{"compound": "TaZrAs₂", "space_group": "P6̄m2, hexagonal", "method": "DFT-HSE06", "formation energy [eV per atom]": -0.83}